| compound | case | theory | remark | result |
|---|---|---|---|---|
| O elimination from cyclo[CH(O)CHCHCHCHCH]* to give C₆H₆* and O* on the (100) facet of Rh | - | harmonic transition-state theory on optB88-vdW//rev-vdW-DF2 | the same calculation in rev-vdW-DF2 missed its lab check on barriers | log10 of the forward rate constant in s⁻¹ (200 °C) 9.8; log10 of the forward rate constant in s⁻¹ (300 °C) 10.4; log10 of the forward rate constant in s⁻¹ (400 °C) 10.8; log10 of the backward rate constant in s⁻¹ (300 °C, per site at unit coverages) -1.0 |
| reaction SiH₄* + F* → SiH₃* + HF* on Mo(321) precovered with 10.8 F per nm² | simulation cell of 1.11 nm² in the surface plane | harmonic transition-state theory on rev-vdW-DF2 | this method missed its lab check on clean surfaces' barriers; the layer rearranges into a higher form than its reference, and a lower one may exist; an adsorbed state may be short-lived; it may split as it lands | log10 of the forward rate constant in s⁻¹ (200 °C, per site at unit coverages) -1.6; log10 of the forward rate constant in s⁻¹ (300 °C, per site at unit coverages) 1.1; log10 of the forward rate constant in s⁻¹ (400 °C, per site at unit coverages) 3.0 |
| elementary step CCO* + * → CO* + C* on Ir(100) | - | harmonic transition-state theory on RPBE//rev-vdW-DF2 | - | log10 of the forward rate constant in s⁻¹ (200 °C) 6.8; log10 of the forward rate constant in s⁻¹ (300 °C) 7.8; log10 of the forward rate constant in s⁻¹ (400 °C) 8.6; log10 of the backward rate constant in s⁻¹ (300 °C, per site at unit coverages) -1.3 |
| H abstraction from adsorbed Ru(acac)2(CO)₂, giving Ru(CH₃C(O)CHC(CH₂)O)(acac)(CO)₂* and H*, on ruthenium(0001) bearing a NH precoverage of 3.8 nm⁻² | 1.59 nm² cell, acac: acetylacetonate | harmonic transition-state theory on optB88-vdW//rev-vdW-DF2 | the same calculation in rev-vdW-DF2 missed its lab check on clean surfaces' barriers; may be too fast, as any rise to the separated fragments isn't counted | log10 of the forward rate constant in s⁻¹ (200 °C) 12.5; log10 of the forward rate constant in s⁻¹ (300 °C) 12.8; log10 of the forward rate constant in s⁻¹ (400 °C) 12.9 |
| reaction Ru(EtCp)2* → Ru(cyclo[C(CHCH3)CHCHCHCH])(EtCp)* + H* on Al-terminated RuAl(100) precovered with 1.9 CH3CH(CH2)CH3 per nm² | simulation cell of 1.61 nm² in the surface plane | harmonic transition-state theory on optB88-vdW//rev-vdW-DF2 | the same calculation in rev-vdW-DF2 missed its lab check on clean surfaces' barriers; may be too fast, as any rise to the separated fragments isn't counted | log10 of the forward rate constant in s⁻¹ (200 °C) -0.3; log10 of the forward rate constant in s⁻¹ (300 °C) 1.9; log10 of the forward rate constant in s⁻¹ (400 °C) 3.5 |